Simulation summary

## V3BiSb (R-3m), -0.5% biaxial strain in the (0001) plane
r²SCAN results
calculated bandgap: 0.00 eV